First-principles data

Within r²SCAN+U, Mo2W3F15 (space group R-3m, #166) is found to have a maximum on-site magnetic moment of 1.74 μ_B, a net magnetization of 0.00 T and an energy advantage of parallel spin alignment over the best alternative arrangement of -105 meV per magnetic atom.
Within r2SCAN, Ba2CaGaTe4I (space group Cmc21) is found to have a calculated electronic band gap of 0.84 eV.
Within r²SCAN linear response, nickel cyanamide (NiCN2) (space group Pnnm, #58) is found to have a linear-response magnon bandwidth W of 75 meV, a paramagnetic Curie temperature θ_p from linear-response theory of -230 K and a spin-wave speed c from linear-response exchange parameters of 38.1 km/s.
Within r²SCAN+rVV10, SrTi2N2Br4 (space group P21/m) is found to have a total magnetic moment per atom of 0.00 μ_B/atom.
rhenium(IV) chloride (ReCl4) (space group Cmmm, #65) was studied in r²SCAN+rVV10, where its V/N equals 22.9 Å³/atom.
Within r2SCAN, RuCoTa2 (space group Fm-3m, #225) is found to have a formation energy per atom of -0.23 eV per atom.
HgLuRbF6 (space group P-6, #174) was studied in HSE06, where its calculated electronic band gap equals 5.15 eV.
Within r2SCAN, NpSc2Se6 (space group Cmcm, #63) is found to have a crystal density of 6.48 g/cm^3, a decomposition energy (negative if stable) of 113 meV/atom, a cohesion energy of 4.62 eV per atom and a D(E_F) of 0.26 per eV per atom.